First-principles data

Q: What does rev-vdW-DF2 give for Sc6SeTe8 (No. 156) (under biaxial strain of +1% in the (0001) plane)?
A: The strain energy per atom is 1.449 meV/atom and the mean biaxial stress (tension positive) is 0.838 GPa.

Task: estimate the CHGNet 0.3.0 (machine-learned potential) result for W4BC (No. 13) (under biaxial strain of +0.75% in the (100) plane).
Answer: strain energy per atom 0.743 meV/atom and mean biaxial stress (tension positive) 1.206 GPa

Q: What does PET-MAD-S 1.6 (machine-learned potential) give for V2Sn (No. 139) ((001) biaxial strain, ε_∥ = +4.5%, ε_⊥ = 0)?
A: The strain energy per atom is 59.77 meV/atom and the mean biaxial stress (tension positive) is 12.33 GPa.

Task: estimate the SevenNet-0 (machine-learned potential) result for Ni2AgCu2Al5 (C2/m) (-1.2% biaxial strain in the (010) plane).
Answer: strain energy per atom 1.956 meV/atom and mean biaxial stress (tension positive) -1.844 GPa

Task: estimate the SevenNet-0 (machine-learned potential) result for ZrMoWO8 (No. 8) (+1.5% strain applied along the [010] axis).
Answer: strain energy per atom 0.800 meV/atom and axial stress under uniaxial loading (tensile positive) 0.988 GPa

Q: What does PET-OMat-S (machine-learned potential) give for B11 TiAu (under biaxial strain of +2% in the (001) plane)?
A: The strain energy per atom is 7.534 meV/atom and the mean biaxial stress (tension positive) is 3.522 GPa.

Task: estimate the PBEsol result for Cs2RbAsF6 (Fm-3m) (-1.2% biaxial strain in the (110) plane).
Answer: strain energy per atom 0.934 meV/atom and mean biaxial stress (tension positive) -0.606 GPa

Q: What does SevenNet-0 (machine-learned potential) give for InAl5P2As4 (No. 156) (under biaxial strain of -1.5% in the (0001) plane)?
A: The strain energy per atom is 4.674 meV/atom and the mean biaxial stress (tension positive) is -2.148 GPa.

Q: What does MACE-MPA-0 (machine-learned potential) give for Pt2CuAl (No. 10) (+1% strain applied along the [001] axis)?
A: The strain energy per atom is 0.623 meV/atom and the axial stress under uniaxial loading (tensile positive) is 1.382 GPa.

Q: What does CHGNet 0.3.0 (machine-learned potential) give for Ba2YFe3O8 (No. 123) (under biaxial strain of -1.5% in the (100) plane)?
A: The strain energy per atom is 2.562 meV/atom and the mean biaxial stress (tension positive) is -2.008 GPa.

Q: What does r²SCAN give for RuPdNi2B2 (Fmm2) (-0.8% biaxial strain in the (010) plane)?
A: The strain energy per atom is 1.669 meV/atom and the mean biaxial stress (tension positive) is -3.384 GPa.

Task: estimate the r²SCAN result for CaAu2Sn7 (No. 139) (+2.25% strain along the [001] axis, no transverse cell relaxation) (remark: doubtful).
Answer: strain energy per atom 2.891 meV/atom